Simulation summary

At the HSE06 level, interstitial H near the interface of Si3N4 on the polar faces of GaN (1.8 Å into the amorphous Si3N4 from interface 2, the N face, (000-1), of GaN against Si3N4, bonded to 1 N at charge +1, bonded to 1 Si at charge -1) (remark: one site in one model; a metastable level; the H stays a proton, with its electrons on the stack's own atoms; its depth differs with its charge; this method missed its lab check; includes rebonding) shows a mass-weighted atomic displacement on charge capture or emission, ΔQ (0/-1) of 10.3 amu^½ Å. According to transition-state theory on HSE06-D3(BJ)//r²SCAN+rVV10, the reaction BuSH → SBu* + H* (by S-H scission, opening one of the surface's Si-Si bonds; BuSH = butanethiol) on Si(110) slab with one H adsorbed on each Si atom of the top layer (1.25 nm² periodic slab, gas held at 10 Pa) (remark: r2SCAN+rVV10 missed its lab check on sticking probabilities) has a log10 of the rate constant from the adsorbed state in s⁻¹ at 250 °C of -3.8. At the r²SCAN+rVV10 level, the reaction [C5H9O2]* + Ru(tmm)(CO)3 → [C5H9O2]Ru(tmm)(CO)2* + CO (Ru(tmm)(CO)3 = tricarbonyl(trimethylenemethane)ruthenium) at a full inhibitor layer of pivalic acid (bound by tBuCOOH → C5H9O2* + ½ H2; 3.8 per nm²), less one molecule per cell, on bare Ru(0001) slab (supercell area of 1.57 nm²) (remark: not checked against measurements; from a constrained structure, not a true saddle; the products lie above the transition state) shows a transition-state energy referenced to the reactants at infinite separation of 0.23 eV. According to PBEsol, non-polar orthorhombic HfO2 (space group Pbcn) doped with 6.25 cat.% B and charge-balanced by oxygen vacancies on 1.56% of oxygen sites (fully relaxed, single Hf30B2O63 SQS) (remark: not checked against measurements) has a relative energy (polar Pca2_1 phase = 0) of 99.6 meV per formula unit. According to HSE06 on r²SCAN geometries, an In atom (bonded to 6 O; 3.92 Å from the defect) at an O vacancy holding one H (charge +1; as H on metal; the missing O was bonded to 3 In and 1 Zn; nearest metals Zn at 1.9 Å, In at 2.1 Å, In at 2.2 Å, In at 2.4 Å and In at 3.6 Å) in a-InGaZnO (In:Ga:Zn = 4:1:1) (remark: such values missed their lab check, which had only other elements; a learned potential made the glass) has a ¹¹⁵In NQCC (C_Q) of 154 MHz. According to PBEsol, Al-substituted polar orthorhombic ZrO2 with Al on 6.25% of cation sites and 1.56% of the O sites vacant to compensate it (Zr30Al2O63 SQS (one configuration), (001) film strained biaxially by -3%, collective polarization reversal, anions crossing the cation planes, Pbcm-mediated) (remark: the same calculation in r2SCAN+rVV10 missed its lab check; real films switch at far lower fields) has an intrinsic Ec from the steepest slope of the path (forward) of 14.1 MV/cm and an intrinsic coercive field from the maximum slope of the switching path, backward of 10.8 MV/cm. According to LAK on r²SCAN geometries, an O atom (bonded to 2 In, 1 Ga and 1 Zn; 3.38 Å from the defect) at interstitial H (charge -1; as H on metal; nearest metals Zn at 1.8 Å, In at 2.0 Å, In at 2.1 Å, Zn at 3.2 Å and In at 3.3 Å) in a-InGaZnO (In:Ga:Zn = 10:1:1) (remark: such values missed their lab check; a learned potential made the glass; usually not the lowest form at this charge) has an oxygen-17 quadrupolar coupling C_Q of 2.61 MHz. At the rev-vdW-DF2 level, the reaction of adsorbed Al(C2H5)3 with adsorbed TiCl4 to give adsorbed Al(C2H5)3Cl and adsorbed TiCl3 on Al-terminated γ-TiAl(110) shows a Ti-Cl separation at the saddle point for the dissociating bond of 3.93 angstrom, a forming Al-Cl bond distance at the TS of 2.80 angstrom, an imaginary frequency of the transition state (magnitude, rigid slab) of 56 cm-1, a net Bader charge of the adsorbate at the transition state of -2.05 e and a zero-point energy contribution to the forward activation barrier of 0.01 eV. According to LDA, monoclinic (P21/c) Hf0.5Zr0.5O2 (clamped to the polar phase's (111) plane at -2% biaxial strain, in its own lowest orientation, one quasi-random Hf16Zr16O64 cell) (remark: not checked against measurements; the monoclinic phase is strongly distorted) has an average low-frequency dielectric constant at constant strain of 21.0, a static permittivity normal to the film at fixed strain, with its long axis at about 55° to the film's normal, its twofold axis at about 55° to the film's normal and the normal within its acute angle of 20.4, an average ion-clamped dielectric constant ε∞ of 5.14, a lowest principal static κ at fixed strain of 16.2, a middle eigenvalue of the static dielectric tensor at fixed strain of 20.5 and a highest principal static k value at fixed strain of 26.5. At the PBE0-D3(BJ)//ωB97X-D3(BJ) level, the gas-phase EI fragmentation pathway AlCl2(NC4H8) + e⁻ → AlCl(NC4H8) + Cl⁺ + 2e⁻ (ligand: pyrrolidino) (remark: not checked against measurements) shows a reaction threshold energy from thermochemistry at 0 K of 17.94 eV. At the LAK with a full core hole on r²SCAN geometries level, an O atom (neighbours Ga at 1.85 Å (which has 5 O), In at 2.07 Å (5 O), In at 2.09 Å (6 O)) in amorphous In-Ga oxide (In:Ga = 1:1) (defect-free, quenched sample 2, 1 eV broadening, energy scale calibrated to ZnO's measured peak) (remark: not checked against measurements; a learned potential made the glass) shows an O K-edge absorption cross section at the 1st of 4 peaks of 0.96 Mb, an O K-edge absorption cross section at the 2nd of 4 peaks of 0.71 Mb, an O K-edge absorption cross section at the 3rd of 4 peaks of 0.74 Mb and a σ_abs at the 4th of 4 O K-edge maxima of 0.48 Mb. At the rev-vdW-DF2 level, the band of the C-C stretch of CH3 bonded to C (mixed with the N-C stretch of CH3 bonded to N; rock of CH3 bonded to C; the lower in wavenumber of 2 such; one mode per cell) at the reacting site after the step O-H* + Hf(NEtMe)4 → O-Hf(NEtMe)3* + HNEtMe on fully passivated Ge(100)-2×1 with one OH on each dimer atom along one side of the row and one H on each along the other (simulation cell of 1.3 nm²) (remark: the product may have lower forms) shows a mean length of the bonds involved in the stretch of 1.530 angstrom. At the transition-state theory on rev-vdW-DF2//r²SCAN+rVV10 level, the reaction PhSH → SPh* + H* (by S-H scission; PhSH = benzenethiol) on a-Al2O3 (7.2 OH/nm²) (1.11 nm² periodic slab, gas held at 10 Pa) (remark: this method missed its lab check on sticking probabilities; one patch of a glass that a learned potential made; the product can fall back, so it assumes a further step that takes 1 s; the slab has a lower form; with estimated vibrations) shows a log10(net TOF / s⁻¹) at 150 °C, without competing reactions of -6.1, a log10(net TOF / s⁻¹) at 250 °C, without competing reactions of -7.9, a log10(net TOF / s⁻¹) at 350 °C, without competing reactions of -9.1 and a log10(net TOF / s⁻¹) at 450 °C, without competing reactions of -9.9. According to HSE06, As on Si's site next to a vacancy of O in α-quartz SiO2 in P3221 (charge 0, spin 1/2, about C1 symmetry, nucleus: Si with 3 O at 1.62 to 1.63 Å, with the most spin) (remark: the isotropic part lacks core polarization) has a smallest-magnitude principal value of the ²⁹Si hyperfine tensor of -955 MHz, an intermediate-magnitude principal value of the ²⁹Si hyperfine tensor of -956 MHz and a largest-magnitude principal value of the ²⁹Si hyperfine tensor of -1102 MHz. According to r²SCAN+rVV10 on rescaled PBEsol geometries, a kink in the B step (close-packed, with a triangular microfacet) on the (111) surface of copper in Fm-3m (calculated on vicinal (17 19 9) with 7.3 Å wide terraces and a kink–kink distance of 11.4 Å, no reconstruction) (remark: this method missed its lab check; not converged with the slab's thickness or the k-mesh) has a kink energy of 148 meV, an average distance between independent, thermally generated kinks as estimated at 25 °C of 40 nm, an average distance between independent, thermally generated kinks as estimated at 200 °C of 5.0 nm and an average distance between independent, thermally generated kinks as estimated at 400 °C of 1.9 nm. According to LDA, monoclinic HfO2, space group P21/c (εxx = εyy = -3% referred to the polar phase's (101) plane, this phase's own lowest-energy orientation) (remark: not checked against measurements; the monoclinic phase is strongly distorted) has a shortest cell edge in the pseudocubic setting of 4.828 angstrom, a bpc (apc ≤ bpc ≤ cpc) of 5.156 angstrom and a pseudocubic long-axis length of 5.412 angstrom. According to r²SCAN+rVV10, an unsupported (110) nanosheet comprising 8 cationic layers of m-Hf0.5Zr0.5O2 (P21/c) (layer-by-layer Hf/Zr alternation, 2 O per surface exchanged for F (2 F per O) in a 38 Å² cell) (remark: the same calculation in HSE06 missed its lab check; the k-mesh can miss a band edge) has an ionisation potential from the bulk valence band maximum at the higher-vacuum-level face of 9.78 eV and an ionisation energy I from bulk Ev at the face with lower E_vac of 9.71 eV. At the PBEsol level, a 6-atom Ru cluster on θ-TaN(0001) with a full layer of NH in the sites of the next N (best structure from the search, no reaction with the substrate) (remark: the same calculation in r2SCAN+rVV10 missed its lab check; rests on an intact structure that is metastable against reacting with the surface; an idealized termination) shows a cluster binding energy per atom vs. separated adatoms on the surface (positive = bound) of 1.23 eV, a detachment energy of one atom to an isolated adatom of 1.25 eV, an E_f/atom, referenced to the bulk metal of 2.87 eV, a cluster binding energy per atom with respect to atoms in vacuum (> 0 if bound) of 4.90 eV, a binding energy relative to separate adsorbed clusters of 4 and 2 atoms (positive if bound) of 3.52 eV and a binding energy relative to separate adsorbed clusters of 3 and 3 atoms (positive if bound) of 2.72 eV. According to r2SCAN, one added water molecule (whole or as two hydroxyls) in amorphous In-Zn oxide (In:Zn = 1:5) (Fermi level at the conduction band minimum, against water vapour) (remark: a learned potential made the glass; not checked against measurements, and a related check on crystals missed; without dispersion) has a standard deviation over sites beside voids of the formation energy (charge 0, as two hydroxyls) of 0.54 eV and a standard deviation over sites beside voids of the formation energy (charge 0, as a whole molecule) of 0.59 eV. At the r2SCAN level, an In atom (bonded to 5 O; 3.57 Å from the defect) at an O vacancy holding one H (charge -1; as H on metal; the missing O was bonded to 1 In, 1 Ga and 1 Zn; nearest metals Zn at 1.6 Å, Ga at 2.1 Å, In at 2.7 Å, In at 3.6 Å and In at 3.7 Å) in amorphous InGaZnO4 of low density (5.24 g/cm³) (remark: such values missed their lab check, which had only other elements; a learned potential made the glass; metals trap two of the electrons, and in HSE06 such forms are almost never as stable as charge +1; includes a lasting rearrangement of the glass; the sign means little, as η is near 1) shows a ¹¹⁵In NQCC (C_Q) of -156 MHz and a quadrupole asymmetry parameter η of 0.94. At the ωB97M-V//ωB97X-D3(BJ) level, gaseous CFBr2I (name: dibromofluoroiodomethane) (remark: not checked against measurements) shows a vertical EA of 0.66 eV, an adiabatic electron affinity (EA_a) of 1.68 eV and a VDE of the anion of 2.79 eV. According to r²SCAN+rVV10, the reaction PH3(g) → PH2* + H* (dissociative adsorption; PH2 goes to the Si atom and H to the C atom) at two bonded surface atoms (bare Si and bare C) on 4H-SiC(11-20) that is otherwise covered with H (surface supercell of 1.07 nm²) has a Bader charge of the reacting C atom at the transition state of -2.68 e, a Bader charge of the reacting Si atom at the transition state of 2.79 e, a Bader charge of the reacting P atom at the transition state of 0.85 e and a Bader charge of the reacting H atom at the transition state of 0.06 e. According to rev-vdW-DF2//r²SCAN+rVV10, HfCl4 adsorbed on a-Si3N4 surface at coverages of 4.3 nm⁻² for F and 4.3 nm⁻² for NH (supercell area of 1.16 nm²) (remark: not checked against measurements; one patch of a glass that a learned potential made; the slab has a lower form) has an energy change on adsorption of the intact molecule (negative if bound) of -0.80 eV. At the DD-PBE0 on HSE06 geometries level, B on C's site next to a vacancy of C in C in Fd-3m (charge 0, spin 1/2, about Cs symmetry, nucleus: C with 4 C at 1.50 to 1.56 Å, 1.5 Å from the atom with the most spin, mean of 2 alike) (remark: may be spin-contaminated) shows a ¹³C isotropic hyperfine parameter a_iso of -14.2 MHz, a b(¹³C) (where A∥ = a + 2b) of 1.14 MHz and a Voronoi spin population of the atom of -0.002 electrons. At the scalar-relativistic LDA level, an isolated pair of neutral Kr and Hg atoms (lowest electronic state found, classical scattering by the repulsive part of the potential, by centre-of-mass energy) (remark: not checked against measurements) shows an elastic momentum-transfer cross section Qm at 100 eV of 5.27 Å², an elastic momentum-transfer cross section Qm at 300 eV of 3.37 Å², an elastic momentum-transfer cross section Qm at 1000 eV of 1.93 Å² and an elastic momentum-transfer cross section Qm at 3000 eV of 1.06 Å². According to transition-state theory on r²SCAN-D4//PBE0-D3(BJ), the gas-phase reaction In(OiPr)3 + H2O → In(OH)(OiPr)2 + iPrOH (remark: not checked against measurements; the saddle lies below the separated products; the reactants first form a complex; the barrier from the reactants' complex may be much higher; at the collision or kT/h limit) has a log10 of the reaction frequency per molecule (s⁻¹) in 100 Pa of co-reactant at 300 °C of 6.9 and a log10 of the reaction frequency per molecule (s⁻¹) in 100 Pa of co-reactant at 400 °C of 6.9. At the transition-state theory on rev-vdW-DF2//r²SCAN+rVV10 level, bis(cyclopentadienyl)cobalt adsorbed on TiN(111) ending in a complete oxygen layer at the would-be nitrogen sites, with every third O atom bonded to H (supercell area of 0.93 nm²) (remark: not checked against measurements) shows an Arrhenius Ea for molecular desorption at 250 °C of 0.78 eV, a log10 k_des (k_des in s⁻¹) for desorption of the intact molecule at 150 °C of 8.5, a log10 k_des (k_des in s⁻¹) for desorption of the intact molecule at 250 °C of 10.3, a log10 k_des (k_des in s⁻¹) for desorption of the intact molecule at 350 °C of 11.4 and a log10 k_des (k_des in s⁻¹) for desorption of the intact molecule at 450 °C of 12.3. At the RPBE//rev-vdW-DF2 level, the reaction Ru(CH3C(CH2)CH3)Cl(CO)3* → RuCl(CO)3* + CH3C(CH2)CH3* on Al-terminated RuAl(100) (remark: this method puts whole depositions too far uphill) shows a reaction energy for separately adsorbed reactants and products of -0.56 eV. At the rev-vdW-DF2 with HSE06 band edges level, indium-site erbium in bixbyite indium oxide in Ia-3 (at the 24d position, 6 × O at ⟨d⟩ = 2.19 Å, all Δμ = 0 relative to the elements) (remark: the guest's 4f shell is frozen; not checked against measurements) shows an energy of defect formation with the Fermi level at the gap centre of -4.58 eV and an equilibrium charge state for a mid-gap Fermi level of 0.00 e. According to r²SCAN+rVV10 on rescaled r²SCAN geometries, P trapped at a vacancy of Ir in IrAl in Pm-3m (P adjacent to 8 Al and 6 Ir, including the cost of creating the vacancy, PH3 as P source with H2 as by-product, elemental reservoir for the removed Ir) (remark: not checked against measurements; the real crystal is probably full of vacancies, unlike this ideal one) has a solution energy without ZPE correction of 3.56 eV and a solution energy E_sol with r²SCAN ZPE of 3.36 eV. At the B3LYP-D4/C-PCM level, water-induced rupture of the Ge–Ge bond in the model germanium cluster Ge(GeH3)(OH)2-GeH3 with the aid of H3PO4 in aqueous medium (with 3 extra water molecules treated explicitly, 1 mol L⁻¹ etchant, direct pathway involving no adduct) (remark: this method missed its lab check; ωB97M-V's barriers for Ge and SiGe are far above those from measured etch rates) shows a Gibbs free energy at 25 °C of the upper point relative to the lower point (points taken from the ωB97M-V barrier) of 141.6 kJ/mol. At the ωB97M-V//ωB97X-D3(BJ) level, the gas-phase dissociative electron attachment e⁻ + HfCl2(OtBu) → HfCl2 + OtBu⁻ (remark: not checked against measurements) shows a reaction threshold energy from thermochemistry at 0 K of 3.47 eV.